Calculated properties

N(CH<sub>3</sub>)<sub>2</sub> adsorbates on η2-CuAl(001) with Al/Cu termination, b < c < a axis convention, 1.23 nm² cell by RPBE//rev-vdW-DF2 (remark: not checked against measurements; the surface itself rearranges) → mean formation energy per adsorbate (2.4 per nm², against CH4(g), NH3(g) and H2(g)) 1.81 eV, mean formation energy per adsorbate (3.2 per nm², against CH4(g), NH3(g) and H2(g)) 1.90 eV, mean formation energy per adsorbate (4.1 per nm², against CH4(g), NH3(g) and H2(g)) 2.11 eV, mean formation energy per adsorbate (4.9 per nm², against CH4(g), NH3(g) and H2(g)) 2.30 eV
non-crystalline In-Ga oxide of metal composition In:Ga = 1:1, O atom (bonded to 1 In and 2 Ga; 3.24 Å from the defect) at an O vacancy (charge +2; the missing O was bonded to 1 In and 2 Ga; nearest metals Ga at 2.2 Å, Ga at 2.3 Å, In at 2.5 Å, Ga at 2.8 Å and Ga at 3.6 Å) by HSE06 on r2SCAN geometries (remark: such values missed their lab check; a learned potential made the glass) → quadrupole coupling C_Q of ¹⁷O 5.26 MHz
amorphous In-Ga-Zn oxide (In:Ga:Zn = 10:1:1), O atom (bonded to 3 Ga and 1 Zn; to 2 Ga and 1 Zn without the defect; 2.70 Å from the defect) at interstitial H (charge -1; as a hydroxyl; nearest metals Zn at 2.5 Å, In at 2.6 Å, In at 2.8 Å, In at 2.9 Å and In at 3.3 Å) by r2SCAN meta-GGA (remark: such values missed their lab check; a learned potential made the glass; it may ionize in a larger cell; metals trap two of the electrons, and in HSE06 such forms are almost never as stable as charge +1) → quadrupole coupling C_Q of ¹⁷O -3.70 MHz, field-gradient asymmetry η 0.54
a-InGaZnO (In:Ga:Zn = 2:1:3), O atom (bonded to 1 In, 1 Ga and 2 Zn; 3.22 Å from the defect) at an O vacancy holding one H (charge -1; as H on metal; the missing O was bonded to 2 In, 1 Ga and 1 Zn; nearest metals In at 2.0 Å, In at 2.2 Å, Zn at 2.5 Å, Ga at 3.0 Å and Zn at 3.1 Å) by r2SCAN meta-GGA (remark: not checked against measurements; a learned potential made the glass; metals trap two of the electrons, and in HSE06 such forms are almost never as stable as charge +1; without the cell's charged background, about 0.2 eV higher per unit of positive charge; with the core hole its sign may differ) → initial-state O 1s binding-energy shift (relative to its element's mean in the defect-free film) 0.36 eV, initial-state O 1s binding-energy shift (relative to the same atom without the defect) 0.12 eV
gas-phase dissociation Nb(O)HEt2 → Nb(O)Et2 + H by r2SCAN-D4//ωB97X-D3(BJ) (remark: not checked against measurements) → bond dissociation energy at 0 K 2.97 eV
(100)-oriented β-ZrF<sub>4</sub> surface, ligand transfer F* + SiCl3(CH3) → Cl* + SiFCl2(CH3), which hands Cl to a top Zr atom (originally bonded to 6 F), 1.54 nm² cell by r2SCAN+rVV10 → zero-point correction to the activation barrier (from the adsorbed state) 0.00 eV, zero-point correction to the transition-state energy (relative to the separated reactants) 0.03 eV, zero-point correction to the adsorption energy before reaction 0.03 eV, zero-point correction to the reaction energy (from the separated reactants to the separated products) 0.01 eV
reaction H2O2* → 2 OH* on Rh(111) precovered with 2.5 Me-amd per nm², 1.57 nm² cell, Me-amd: N,N'-dimethylacetamidinate by harmonic transition-state theory on optB88-vdW//rev-vdW-DF2 (remark: the same calculation in rev-vdW-DF2 missed its lab check on clean surfaces' barriers; any barrier to entering the layer is left out) → log10 of the reaction probability per collision from the gas (300 °C, if the layer doesn't block it) 0.0
(Ca, W) co-doped monoclinic HfO<sub>2</sub> (P21/c) with 3.12% Ca and 3.12% W on the cation sites, stress-free, one quasi-random Hf30CaWO64 cell by HSE06 on r2SCAN+rVV10 geometries (remark: not checked against measurements) → calculated band gap (counting any defect levels) 3.69 eV
Mg at the Σ3 (111)[1-10] symmetric tilt grain boundary (coherent twin) in fcc Ir, substituting for Ir, 3.12 solute atoms per nm² by PBEsol + spin-orbit coupling + Landauer transport (remark: the same calculation in r2SCAN missed its lab check on pure metals' clean boundaries; may not be converged) → specific resistance added to the clean boundary's 0.283 fΩ m², specific resistance 0.421 fΩ m², mean electron reflection probability 43.3 %, Landauer conductance per area 1.029 ×10¹⁵ S/m²
amorphous In-Ga-Zn oxide (In:Ga:Zn = 2:1:2), O atom (bonded to 2 In and 1 Zn; to 2 In, 1 Ga and 1 Zn without the defect; 3.11 Å from the defect) at interstitial H (charge -1; as H on metal; nearest metals Ga at 1.6 Å, Ga at 1.9 Å, Zn at 3.1 Å, In at 3.1 Å and Ga at 3.4 Å) by LAK on r2SCAN geometries (remark: such values missed their lab check; a learned potential made the glass; usually not the lowest form at this charge; includes a lasting rearrangement of the glass) → quadrupole coupling C_Q of ¹⁷O 4.28 MHz
wurtzite GaN (space group P63mc), Cd on Ga's site next to F on N's site, in its lowest form at each charge by DD-r2SCAN (remark: not checked against measurements) → transition level above valence band (+1/-1) 3.32 eV, pressure coefficient of the transition level's height above the valence band (+1/-1) 0 meV/GPa, pressure coefficient of the transition level's depth below the conduction band (+1/-1) 38 meV/GPa
vapor-phase conversion of TiHCl<sub>3</sub> and SiH<sub>4</sub> into TiH<sub>2</sub>Cl<sub>2</sub> and SiH<sub>3</sub>Cl by exchange of ligands by transition-state theory with Eckart tunneling on CCSD(T)//ωB97X-D3(BJ) (remark: not checked against measurements; its basis overbinds saddles with such heavy atoms, so the barrier is probably too low) → log10 of the rate constant in cm³ molecule⁻¹ s⁻¹ (100 °C, high-pressure limit) -27.7, log10 of the rate constant in cm³ molecule⁻¹ s⁻¹ (200 °C, high-pressure limit) -24.7, log10 of the rate constant in cm³ molecule⁻¹ s⁻¹ (300 °C, high-pressure limit) -22.7, log10 of the rate constant in cm³ molecule⁻¹ s⁻¹ (400 °C, high-pressure limit) -21.3
the gas-phase silylation Ni(Me-amd)2 + Si2H6 → Ni(Me-amd)(SiH3) + SiH3N(C(CH3)(NCH3))(CH3), Me-amd: N,N'-dimethylacetamidinate by ωB97X-D3(BJ) → Ni-Si distance (new bond in the first product) 2.33 Å, Ni-Si Mayer bond order (new bond in the first product) 0.98, Hirshfeld charge on the Ni in the first product 0.28 e, Si-N distance (new bond in the second product) 1.76 Å, Si-N Mayer bond order (new bond in the second product) 1.14, Hirshfeld charge on the Si in the second product 0.32 e
bixbyite In<sub>2</sub>O<sub>3</sub>, N<sub>O</sub>–Mg<sub>In</sub>, charge +2, spin 1, on the In site with 6 O at a mean 2.19 Å, about C1 symmetry, nucleus: In with 5 O at 2.07 to 2.19 Å, 3.07 Å from the atom with the most spin by r2SCAN on HSE06 geometries → quadrupole coupling eQVzz/h of ¹¹⁵In -112 MHz, net spin on the atom (in its Voronoi cell) 0.001 electrons
vapor-phase elimination of atomic Cl from TaCl<sub>5</sub>(PH<sub>3</sub>) to give TaCl<sub>4</sub>(PH<sub>3</sub>) by CCSD(T)//ωB97X-D3(BJ) (remark: not checked against measurements) → bond dissociation energy at 0 K 3.64 eV
h-BN (space group P63/mmc), B on N's site, at the measured lattice, charge -1, spin 1/2, about C3v symmetry, nucleus: B with 2 N at 1.46 Å and 1 B at 1.57 Å, 1.57 Å from the atom with the most spin, mean of 3 alike by HSE06 hybrid DFT (remark: in a test radical the isotropic part was over 25% off the all-electron value) → principal ¹¹B hyperfine value (smallest in size) -2.58 MHz, principal ¹¹B hyperfine value (middle in size) -18.5 MHz, principal ¹¹B hyperfine value (largest in size) -20.5 MHz, core-polarization part of the isotropic ¹¹B hyperfine coupling -6.03 MHz
a-InGaZnO (In:Ga:Zn = 1:3:6), Zn atom (bonded to 4 O; 3.96 Å from the defect) at interstitial H (charge -1; as H on metal; nearest metals Zn at 1.6 Å, Zn at 1.8 Å, Ga at 2.5 Å, Zn at 3.1 Å and Zn at 3.3 Å) by LAK on r2SCAN geometries (remark: such values missed their lab check; a learned potential made the glass; usually not the lowest form at this charge; the sign means little, as η is near 1) → quadrupole coupling C_Q of ⁶⁷Zn -12.7 MHz
Si<sub>0.5</sub>Ge<sub>0.5</sub>(100) with Si–OH and Ge–H on every dimer, alternating between the two sides of the row, etch step (*GeH)(*Si)2Si(OH) + HBr(g) → (*GeH)(*Si)2SiBr + H2O(g) (HBr replacing OH), at the Si that starts bonded to O at 1.66, Si at 2.35, Si at 2.36 and Ge at 2.47 Å, whose 1.66 Å bond breaks, 1.22 nm² cell by transition-state theory on rev-vdW-DF2//r2SCAN+rVV10 (remark: r2SCAN+rVV10 missed its lab check on barriers; one random arrangement of the alloy) → log10 of the rate of crossing the barrier in s⁻¹ (from the gas at 1 Torr, per free site, 25 °C) -1.7, log10 of the rate of crossing the barrier in s⁻¹ (from the gas at 1 Torr, per free site, 250 °C) 0.0, log10 of the rate of crossing the barrier in s⁻¹ (from the gas at 1 Torr, per free site, 600 °C) 1.0, log10 of the rate constant of crossing the barrier in s⁻¹ (from the adsorbed state, 25 °C) 1.5, log10 of the rate constant of crossing the barrier in s⁻¹ (from the adsorbed state, 250 °C) 6.3, log10 of the rate constant of crossing the barrier in s⁻¹ (from the adsorbed state, 600 °C) 8.8
beta-Ga<sub>2</sub>O<sub>3</sub> (space group C2/m, monoclinic), Mg<sub>Ga</sub>–Ge<sub>Ga</sub>, charge 0, on the Ga site with 4 O at 1.84 to 1.87 Å and the Ga site with 6 O at 1.94 to 2.07 Å, atom: Ge with 4 O at 1.74 to 1.79 Å, part of the defect by HSE06 ΔSCF on r2SCAN geometries (remark: such values missed their lab check) → core-level Ge 2p binding-energy shift (relative to Ge on Ga's site at charge +1) -0.44 eV
3C-SiC (space group F-43m), Al on Si's site next to a vacancy of C, in its lowest form at each charge by r2SCAN meta-GGA (remark: not checked against measurements) → lowest principal value of the elastic dipole (positive if it expands the crystal) (charge 0) -3.0 eV, middle principal value of the elastic dipole (positive if it expands the crystal) (charge 0) -1.6 eV, highest principal value of the elastic dipole (positive if it expands the crystal) (charge 0) 10.9 eV
zinc blende CdTe (space group F-43m, cubic), Sc<sub>Cd</sub>, charge +1, atom: Te with 1 Sc at 2.81 Å and 3 Cd at 2.90 Å, 2.8 Å from the defect by HSE06 ΔSCF on r2SCAN geometries (remark: such values missed their lab check, which had only other elements) → core-level Te 3d binding-energy shift (relative to the perfect crystal) 0.40 eV
Mg-doped GaAlAs<sub>2</sub> (P-4m2, 1.4×10²¹ cm⁻³, 12.5% of Ga sites substituted), ordered alloy, periodic array of neutral dopants, at the undoped r2SCAN lattice, no spin-orbit coupling by TASK on r2SCAN geometries (remark: not checked against measurements) → dopant scattering potential for holes (rms matrix element times cell volume, between states 0.78 Å⁻¹ apart and 0.23 eV from the band edge) 53 eV Å³
amorphous Al<sub>2</sub>O<sub>3</sub> film on amorphous InGa<sub>3</sub>Zn<sub>2</sub>O<sub>8</sub>, O vacancy (charge 0; 1.9 Å into the amorphous Al2O3 from the interface; nearest its centre are Ga at 1.8 Å, Al at 2.0 Å and Al at 2.3 Å) in a stack by PBEsol on HSE06 geometries (remark: atoms' shifts narrowly missed their lab check; one small model of the interface) → initial-state Al 2p binding-energy shift caused by the defect (one atom 3.1 Å from the defect's centre) 0.31 eV, initial-state O 1s binding-energy shift caused by the defect (one atom 3.4 Å from the defect's centre, the lower in value of 2 sorts there) 0.09 eV, initial-state O 1s binding-energy shift caused by the defect (one atom 3.4 Å from the defect's centre, the higher in value of 2 sorts there) 0.44 eV
extra F atom at an interstitial site near the amorphous Al<sub>2</sub>O<sub>3</sub>/amorphous InGaZnO<sub>4</sub> interface, 0.2 Å into the amorphous Al2O3 from interface 1, bonded to 2 Al at charge +1, bonded to 3 Al at charge -1 by HSE06 hybrid DFT (remark: one site in one model; a metastable level; includes a wider rearrangement of the stack; involves a charge at which the stack's own anions bond to each other; the defect moves or rebonds away from this site; this method missed its lab check; includes rebonding) → mass-weighted displacement ΔQ between the charge states (+1/0) 20.7 amu^½ Å
gaseous HfBr, name: hafnium monobromide by binary-encounter-Bethe (BEB) theory on G0W0 levels//ωB97X-D3(BJ) (remark: not checked against measurements) → electron-impact ionization rate coefficient (Maxwellian electrons, kT = 2 eV) 1.8e-15 m³/s, electron-impact ionization rate coefficient (Maxwellian electrons, kT = 3 eV) 8.5e-15 m³/s, electron-impact ionization rate coefficient (Maxwellian electrons, kT = 5 eV) 3.5e-14 m³/s, electron-impact ionization rate coefficient (Maxwellian electrons, kT = 10 eV) 1.2e-13 m³/s
Cl on O's site in amorphous In-Ga oxide (In:Ga = 1:2), at an O site originally bonded to Ga at 1.79 Å, Ga at 1.83 Å by DD-PBE0 (remark: a learned potential made the glass; not checked against measurements; one site in one model) → Fermi level, counted upwards from the conduction band minimum, at which the ion takes two electrons and parts into a neutral O vacancy and a distant ion (charge +1) -0.61 eV
(V_O + F) complex near the SiO<sub>2</sub>/Si<sub>0.75</sub>Ge<sub>0.25</sub>(001) interface with Si<sub>0.75</sub>Ge<sub>0.25</sub> coherently strained to Si, 0.4 Å into the amorphous SiO2 from interface 1 by r2SCAN meta-GGA (remark: one site in one model; its depth differs with its charge; not checked against measurements) → binding energy (positive if bound) relative to interstitial F 5.3 Å into the amorphous SiO2 (Fermi level at mid-gap of Si0.75Ge0.25) 0.79 eV, binding energy (positive if bound) relative to interstitial F 5.3 Å into the amorphous SiO2 (Fermi level at the CBM of Si0.75Ge0.25) 0.51 eV
gas-phase ligand exchange Pt(CH3)2(cod) + SiH3N(CH3)2 → Pt(N(CH3)2)(CH3)(cod) + SiH3CH3, cod: 1,5-cyclooctadiene by transition-state theory with Eckart tunneling on r2SCAN-D4//ωB97X-D3(BJ) (remark: not checked against measurements) → log10 of the rate constant in cm³ molecule⁻¹ s⁻¹ (100 °C, high-pressure limit) -39.4, log10 of the rate constant in cm³ molecule⁻¹ s⁻¹ (200 °C, high-pressure limit) -34.8, log10 of the rate constant in cm³ molecule⁻¹ s⁻¹ (300 °C, high-pressure limit) -31.8, log10 of the rate constant in cm³ molecule⁻¹ s⁻¹ (400 °C, high-pressure limit) -29.7
OH-terminated m-HfO<sub>2</sub>(-111) (terminal OH: 2.3 nm⁻², bridging OH: 2.3 nm⁻²), C atom (in C10H14IrO4; bonded to H and 2 C; one of 2 alike) of the adsorbed product of the step O-H* + Ir(acac)3 → O-Ir(acac)2* + Hacac, coverage 0.76 per nm² by PBEsol ΔSCF on r2SCAN+rVV10 geometries (remark: not checked against measurements; the product may have lower forms) → core-level C 1s binding-energy shift (relative to C bonded to H and 2 C in gaseous Ir(acac)3) 0.05 eV
siloxane-terminated α-quartz SiO<sub>2</sub>(0001) surface, C atom (bonded to 3 H and Al; one of 2 alike) of intact adsorbed AlMe2Cl, coverage 0.70 per nm² by PBEsol ΔSCF on r2SCAN+rVV10 geometries (remark: its lab check passed, but had no case like this) → core-level C 1s binding energy (from the vacuum level of the adsorbate-free surface, calibrated to one measured line) 288.54 eV
(Al, P) co-doped monoclinic Hf<sub>0.5</sub>Zr<sub>0.5</sub>O<sub>2</sub> (P21/c) with 3.12% Al and 3.12% P on the cation sites, stress-free, one quasi-random Hf15Zr15AlPO64 cell by r2SCAN+rVV10 → mean Bader charge of Al 2.60 e, mean Bader charge of Hf 2.72 e, mean Bader charge of Zr 2.68 e, mean Bader charge of P 3.86 e, mean Bader charge of O -1.37 e
reaction Mo(CH2CHCH2)Cp(CO)2* + O* → Mo(CH2CHCH2)(CO)2* + cyclo[CH(O)CHCHCHCH]* on Mo(321) precovered with 10.8 O per nm², 1.67 nm² cell by harmonic transition-state theory on optB88-vdW//rev-vdW-DF2 (remark: the same calculation in rev-vdW-DF2 missed its lab check on clean surfaces' barriers; an adsorbed state may be short-lived; it may split as it lands; the barrier may be far too high, as the path may not begin at the reactant's lowest pose; only an estimate, as no saddle converged; may be too fast, as any rise to the separated fragments isn't counted) → log10 of the forward rate constant in s⁻¹ (200 °C, per site at unit coverages) -22.8, log10 of the forward rate constant in s⁻¹ (300 °C, per site at unit coverages) -17.0, log10 of the forward rate constant in s⁻¹ (400 °C, per site at unit coverages) -12.9